Task: estimate the r2SCAN meta-GGA result for Nb5AlP2 (space group I4/mcm, #140).
Answer: interband contribution to ε_2 at 0.5 eV 75, interband contribution to ε_2 at 0.75 eV 47, interband contribution to ε_2 at 1 eV 31, interband contribution to ε_2 at 1.25 eV 28, interband contribution to ε_2 at 1.5 eV 26 and interband contribution to ε_2 at 2 eV 24

Q: What does r2SCAN+rVV10 give for Sr3Y3MgSe8 (space group R-3m, #166)?
A: The interband contribution to ε_2 at 0.5 eV is 0.29, the interband contribution to ε_2 at 0.75 eV is 0.05, the interband contribution to ε_2 at 1 eV is 0.02, the interband contribution to ε_2 at 1.25 eV is 0.31, the interband contribution to ε_2 at 1.5 eV is 0.68 and the interband contribution to ε_2 at 2 eV is 0.17.

Task: estimate the r2SCAN meta-GGA result for Rb3Pa2H2O5 (space group I4/mmm, #139).
Answer: interband contribution to ε_2 at 0.5 eV 0.00, interband contribution to ε_2 at 0.75 eV 0.05, interband contribution to ε_2 at 1 eV 0.09, interband contribution to ε_2 at 1.25 eV 0.09, interband contribution to ε_2 at 1.5 eV 0.05 and interband contribution to ε_2 at 2 eV 0.02

Task: estimate the r2SCAN meta-GGA result for Zr3Pt2In3 (space group P-62m, #189).
Answer: interband contribution to ε_2 at 0.5 eV 51, interband contribution to ε_2 at 0.75 eV 40, interband contribution to ε_2 at 1 eV 37, interband contribution to ε_2 at 1.25 eV 43, interband contribution to ε_2 at 1.5 eV 34 and interband contribution to ε_2 at 2 eV 23

Task: estimate the r2SCAN meta-GGA result for Tc3Ir (space group P63/mmc, #194).
Answer: interband contribution to ε_2 at 0.5 eV 102, interband contribution to ε_2 at 0.75 eV 71, interband contribution to ε_2 at 1 eV 49, interband contribution to ε_2 at 1.25 eV 38, interband contribution to ε_2 at 1.5 eV 30 and interband contribution to ε_2 at 2 eV 29

Task: estimate the r2SCAN meta-GGA result for ZrMo (space group P4/nmm, #129).
Answer: interband contribution to ε_2 at 0.5 eV 97, interband contribution to ε_2 at 0.75 eV 61, interband contribution to ε_2 at 1 eV 38, interband contribution to ε_2 at 1.25 eV 37, interband contribution to ε_2 at 1.5 eV 34 and interband contribution to ε_2 at 2 eV 30

Q: What does r2SCAN meta-GGA give for CuAu2ZnAl (space group P21/m, #11)?
A: The interband contribution to ε_2 at 0.5 eV is 76, the interband contribution to ε_2 at 0.75 eV is 57, the interband contribution to ε_2 at 1 eV is 50, the interband contribution to ε_2 at 1.25 eV is 37, the interband contribution to ε_2 at 1.5 eV is 28 and the interband contribution to ε_2 at 2 eV is 19.

Q: What does r2SCAN meta-GGA give for Zn12InAl6 (space group R-3m, #166)?
A: The interband contribution to ε_2 at 3 eV is 7.8 and the interband contribution to ε_2 at 5 eV is 1.8.

Task: estimate the r2SCAN meta-GGA result for Sr2Pd6InSb (space group C2/m).
Answer: interband contribution to ε_2 at 3 eV 9.8 and interband contribution to ε_2 at 5 eV 3.8

Task: estimate the r2SCAN+rVV10 result for GeI3Br4 (space group Amm2, #38).
Answer: interband contribution to ε_2 at 3 eV 9.8 and interband contribution to ε_2 at 5 eV 0.36

Q: What does r2SCAN meta-GGA give for Pd5CuIn2 (space group Pbam, #55)?
A: The interband contribution to ε_2 at 3 eV is 9.9 and the interband contribution to ε_2 at 5 eV is 5.3.

Task: estimate the r2SCAN meta-GGA result for Ca2CuN2 (space group I4/mmm, #139).
Answer: interband contribution to ε_2 at 3 eV 3.5 and interband contribution to ε_2 at 5 eV 3.0